Simulation summary

1. Au-Cu-Zn compound Au₃Cu₂Zn₃ (P6̄2m, no. 189), (101̄0) face, t_film = 18.1 Å: hybrid DFT (HSE06) (remark: doubtful: it includes the strain energy of another functional's geometry) surface energy 0.96 J m-2
2. W-Rh compound WRh (P4/mmm, no. 123), (110) face, t_film = 7.7 Å: DFT-PBEsol surface energy 3.45 J m-2
3. magnesium zirconium arsenide (MgZr₂As₂) (P4/mbm, no. 127), W incorporated on the Zr sublattice, 1 in every 12 substituted: DFT (r2SCAN) a-axis lattice constant 7.326 Å, lattice constant c 3.565 Å, average bond length at the dopant site (13 nearest neighbors) 3.036 Å, change in average atomic volume -1.616 %
4. rubidium chloride (RbCl₂) (I4/mmm, no. 139), neutral Rb self-interstitial, Rb-rich case, periodic cell with 30 atoms: MACE-MPA-0 (machine-learned potential) energy of formation -2.90 eV
5. Ni-Ga-Sn compound NiGaSn (F4̄3m, no. 216), neutral O interstitial, supercell of 24 atoms: AM05+U DOS near EF (about ±0.4 eV) 0.374 states/eV per atom
6. Rh-Al compound Rh₂Al₅ (P6₃/mmc, no. 194): DFT-PBEsol E_f -0.74 eV per atom
7. zirconium titanium telluride (Zr₃TiTe₈) (R3̄m, no. 166): HSE06+D3(BJ) (remark: doubtful: it includes the strain energy of another functional's geometry) E_f -0.93 eV per atom
8. Pb4SnSe3S2 (Cm): DFT-PBEsol calculated energy band gap 0.00 eV